DFT results

crystal; symmetry; system; method; remark; result
vacancy-compensated Sc-doped Hf0.5Zr0.5O2 in the antipolar Pbca structure, 18.8% Sc on cation sites, 4.69% V_O on O sites; -; stress-free, one quasi-random Hf13Zr13Sc6O61 cell; HSE06 on r2SCAN+rVV10 geometries; "not checked against measurements; the polar phase is strongly distorted; a more distorted form of the stress-free polar phase is lower"; energy relative to the polar Pca21 phase -6.3 meV per formula unit
Os; P6_3/mmc; isolated [2-1-10] nanowire with a diameter of 1.53 nm, made, 36 atoms per repeat; r²SCAN; -; "share of the bulk's bonds lost in the ideal cut (bonds of up to 3.21 Å) 16 %; share of undercoordinated atoms in the ideal cut 50 %"
regular O site near the interface between amorphous InGaZnO4 and amorphous Al2O3 on top of it; -; 1.4 Å into the amorphous Al2O3 from interface 2, total charge +1, reaction: among the atoms of O-H, a step that breaks In-O, In-O, In-O, Zn-O, O-Al, O-H, Al-O and Al-O and forms In-O, In-O, In-O, O-Al, O-Al and O-H; HSE06 + transition-state theory with a kT/h prefactor; "one path at one site in one model; a more direct path may be much lower; may include a change elsewhere in the stack; the products have a lower arrangement; not checked against measurements"; "log10 of the zero-point-corrected reverse rate per second (at 125 °C) 0.8; log10 of the zero-point-corrected reverse rate per second (at 400 °C) 6.0"
parallel bilayer of BN in Ab Ab stacking; -; under a vertical pressure of 8 GPa, sites lettered from the bottom, anions in capitals; LDA; not checked against measurements; "energy (enthalpy) relative to Ab Bc stacking 102.81 meV per unit cell; interlayer spacing between the facing atomic planes 3.102 Å"